First-principles data

As1 Cu1 K1 Na1 in P2$_{1}$/m, #11; DFT-HSE06; calculated largest energy gap near the Fermi level 1.462 eV; calculated ε(lowest unoccupied) − ε(highest occupied) 1.462 eV
Ag4SiO4 in P42/n, Cr substituting for Si, 1 in 4; r²SCANh; calculated largest energy gap near the Fermi level 1.489 eV; calculated ε(lowest unoccupied) − ε(highest occupied) 1.489 eV; total spin moment per cell 2 μB; largest local magnetic moment (spin contribution) 1.825 μB
Al2 As3 Ga2 P1 in Amm2, #38, substitutional In on the Al site (next to 2 As and 2 P), 1 of 8 replaced; DD-RSH-CAM; calculated largest energy gap near the Fermi level 2.068 eV; calculated ε(lowest unoccupied) − ε(highest occupied) 2.068 eV
Cu3 Ge5 K2 O14 in P$\bar{1}$, #2; r²SCANh; calculated largest energy gap near the Fermi level 2.841 eV; calculated ε(lowest unoccupied) − ε(highest occupied) 2.841 eV; largest local magnetic moment (spin contribution) 0.734 μB
As1 In4 P3 in P3m1, #156, neutral In self-interstitial, simulation box of 32 atoms; mBEEF; calculated largest energy gap near the Fermi level 0.207 eV; calculated ε(lowest unoccupied) − ε(highest occupied) 0.000 eV
Cu2ZnSiS4 in Pmn21, Ni substituting for Zn, 1 in 4; DFT-HSE06; calculated largest energy gap near the Fermi level 1.502 eV; calculated ε(lowest unoccupied) − ε(highest occupied) 1.502 eV; total spin moment per cell 2 μB; largest local magnetic moment (spin contribution) 1.589 μB; vs expt.: undoped Cu2ZnSiS4 (wurtz-stannite, Pmn21): band gap 3.1 eV (indirect, E parallel to c, extrapolated to 0 K)
Mg1 Sn1 Te4 Tl2 in I$\bar{4}$2m, #121, substitutional Pb on the Sn site, 1 of 4 replaced; DFT-HSE06; calculated largest energy gap near the Fermi level 0.789 eV; calculated ε(lowest unoccupied) − ε(highest occupied) 0.789 eV
laurionite-type BaHOI, substitutional Y on the Ba site, 1 of 8 replaced; DD-r²SCANH; calculated largest energy gap near the Fermi level 4.066 eV; calculated ε(lowest unoccupied) − ε(highest occupied) 1.995 eV; total spin moment per cell 1 μB
Ge1 Hf1 O4 in C2/c, #15, substitutional N on the O site, 1 of 16 replaced; DFT-PBEsol (remark: doubtful: it relaxed to a cell whose proportions differ from the given one's by over 8%); calculated largest energy gap near the Fermi level 2.844 eV; calculated ε(lowest unoccupied) − ε(highest occupied) 0.755 eV
C6 Co1 Cs2 Li1 N6 in Fm$\bar{3}$m, #225, neutral vacancy on the Cs sublattice, simulation box of 32 atoms; DFT-HSE06 (remark: doubtful: the run may have ended in a false, metastable or unconverged electronic or spin state); calculated largest energy gap near the Fermi level 4.882 eV; calculated ε(lowest unoccupied) − ε(highest occupied) 0.000 eV; largest local magnetic moment (spin contribution) 0.462 μB
Ga4 S1 Se1 Te2, 2D sheet; TM; calculated largest energy gap near the Fermi level 1.653 eV; calculated ε(lowest unoccupied) − ε(highest occupied) 1.653 eV
Ca1 O8 Sr1 U2 in P2/m, #10; DFT-HSE06; calculated largest energy gap near the Fermi level 3.656 eV; calculated ε(lowest unoccupied) − ε(highest occupied) 3.656 eV
B1 Li1 O3 Sr1 in P2$_{1}$/c, #14, substitutional La on the Sr site, 1 of 4 replaced; PBE0; calculated largest energy gap near the Fermi level 4.256 eV; calculated ε(lowest unoccupied) − ε(highest occupied) 2.214 eV; total spin moment per cell 1 μB; largest local magnetic moment (spin contribution) 0.263 μB; vs expt.: B1 Li1 O3 Sr1 (P21/c): optical gap 5.81 eV (powder, Gd-doped phosphor study, sol-gel, diffuse reflectance)
Au1 K1 Rb1 Sb1 in Ama2, #40, neutral K-on-Au antisite defect, simulation box of 32 atoms; PBE0; calculated largest energy gap near the Fermi level 1.820 eV; calculated ε(lowest unoccupied) − ε(highest occupied) 1.820 eV
Al3 In2 Sb5 in Cm, #8, substitutional Hg on the In site, 1 of 6 replaced; DFT-HSE06; calculated largest energy gap near the Fermi level 0.952 eV; calculated ε(lowest unoccupied) − ε(highest occupied) 0.000 eV
cotunnite-type MnF$_{2}$ in Pnma, #62, neutral Li interstitial defect, simulation box of 24 atoms; DFT-HSE06 (remark: not the ground state); calculated largest energy gap near the Fermi level 2.856 eV; calculated ε(lowest unoccupied) − ε(highest occupied) 0.271 eV; total spin moment per cell 39 μB; largest local magnetic moment (spin contribution) 4.671 μB; vs expt.: undoped MnF2 (rutile, P42/mnm): band gap 9.0 eV
Cr2 Ga1 O8 Rb1 in C2/m, #12, substitutional K on the Rb site, 1 of 4 replaced; r²SCAN+rVV10; calculated largest energy gap near the Fermi level 2.654 eV; calculated ε(lowest unoccupied) − ε(highest occupied) 2.654 eV
Au1 Cs2 Sb1 in Cmcm, #63, substitutional As on the Sb site, 1 of 8 replaced; DFT-r2SCAN; calculated largest energy gap near the Fermi level 1.305 eV; calculated ε(lowest unoccupied) − ε(highest occupied) 1.305 eV
CdI2-type NiO$_{2}$, substitutional Ti on the Ni site, 1 of 9 replaced; HSE06+D3; calculated largest energy gap near the Fermi level 2.592 eV; calculated ε(lowest unoccupied) − ε(highest occupied) 2.592 eV
Au3 Se4 V1 in P$\bar{4}$3m, #215; DFT-HSE06; calculated largest energy gap near the Fermi level 1.358 eV; calculated ε(lowest unoccupied) − ε(highest occupied) 1.358 eV
C3 N6 Y2 in C2/m, #12, substitutional Mn on the Y site, 12.5% Mn doping; BEEF-vdW; calculated largest energy gap near the Fermi level 0.920 eV; calculated ε(lowest unoccupied) − ε(highest occupied) 0.617 eV
Al1 Ga2 In1 P4 in Pmm2, #25, neutral Ga-on-Al antisite defect, simulation box of 32 atoms; M08-SO; calculated largest energy gap near the Fermi level 3.806 eV; calculated ε(lowest unoccupied) − ε(highest occupied) 3.806 eV
Mg1 O3 V1 in Cmcm, #63, substitutional Ta on the vanadium site, 1 of 6 replaced; DFT (LDA); calculated largest energy gap near the Fermi level 2.767 eV; calculated ε(lowest unoccupied) − ε(highest occupied) 0.147 eV
Sn3Si13 in Cm; DFT-HSE06; calculated largest energy gap near the Fermi level 0.455 eV; calculated ε(lowest unoccupied) − ε(highest occupied) 0.455 eV